Calculated properties

Compound; System; Method; Remark; Distance between the closest pair of La and F atoms [Å]; Average change in bond vectors far from the dopants [Å]
slab model of the monoclinic HfO2 (-111) surface (P21/c, free-standing, 6 cation layers); bare, doped with 1 La for Hf and 1 F for O per 44 Å² cell, dopants in the second cation layer; r2SCAN+rVV10; not checked against measurements; 3.60; 0.02